We ran r2SCAN+rVV10 on a Pca2_1 ZrO2 (110) slab in vacuum (8 cation layers) (polar direction c, 3 O → 2 N exchanges at a density of 1 per 37 Å² on each side) (remark: not checked against measurements) and found that its mean QTAIM charge of the cations in cation plane 1 from the surface (top and bottom averaged) is 2.47 e, its mean QTAIM charge of the cations in cation plane 2 from the surface (top and bottom averaged) is 2.57 e, its mean QTAIM charge of the cations in cation plane 3 from the surface (top and bottom averaged) is 2.67 e and its mean QTAIM charge of the cations in cation plane 4 from the surface (top and bottom averaged) is 2.68 e.
We ran r2SCAN+rVV10 on a vacuum-separated Hf0.5Zr0.5O2 (210) slab containing 8 cation planes and constructed from the antipolar orthorhombic structure (space group Pbca) (pristine surface, alternating planes of hafnium and zirconium, indexed using lattice parameters 10.0, 5.2 and 5.1 Å) (remark: not checked against measurements) and found that its layer-averaged cation Bader charge (cation layer 1, numbered from the side with the higher vacuum level) is 2.58 e, its layer-averaged cation Bader charge (cation layer 2, numbered from the side with the higher vacuum level) is 2.66 e, its layer-averaged cation Bader charge (cation layer 3, numbered from the side with the higher vacuum level) is 2.67 e, its layer-averaged cation Bader charge (cation layer 4, numbered from the side with the higher vacuum level) is 2.67 e, its layer-averaged cation Bader charge (cation layer 5, numbered from the side with the higher vacuum level) is 2.67 e and its layer-averaged cation Bader charge (cation layer 6, numbered from the side with the higher vacuum level) is 2.67 e.
When a freestanding (001)-oriented nonpolar Pbcn HfO2 thin film with a thickness of 4 cation layers (clean slab, indexed to a 4.9 × 5.7 × 5.2 Å bulk cell) is calculated with r2SCAN+rVV10 (remark: not checked against measurements), the mean QTAIM charge of the cations in cation plane 1 from the surface (top and bottom averaged) is 2.59 e and the mean QTAIM charge of the cations in cation plane 2 from the surface (top and bottom averaged) is 2.66 e.